First-principles data

r2SCAN predicts that the B6Li(100) surface in #221 (remark: perhaps lowered by a distortion) has a surface energy γ of 1.30 J m⁻².
r2SCAN+rVV10 gives Dy3InSe2 in #164 (elements: metals) a formation energy E_f of the most favorable swap defect between two different elements of 3.17 eV.
r2SCAN+rVV10 predicts that MgNaSb in #129 has a formation energy of -0.64 eV/atom.
r2SCAN gives a neutral O-site vacancy (V_{O}) in K4Na2O15Si6 in #15 (at the O-rich extreme) a formation energy E_f of 5.41 eV.
r2SCAN gives high-temperature BaO3Si a volumetric mass density of 4.41 g/cm3, an energy above the convex hull of competing phases of 15 meV atom⁻¹ and an E_coh per atom of 6.27 eV/atom. Experimentally, BaO3Si (P212121) has a density of 4.399 g/cm³ (orthorhombic, 298 K).
revTPSS gives Se8V5 in #12 a formation energy of -0.79 eV/atom.
r2SCAN predicts that Hg3Cd2 in Fdd2 has a theoretical band gap of 0.00 eV.
a search for hops corrected in HSE06 (with a learned potential, which alone relaxed some or all structures) predicts that perovskite O3RbU (remark: here with no correction for the supercell's size) has a HSE06-calculated migration energy Em for 3D diffusion of H_i of 0.623 eV.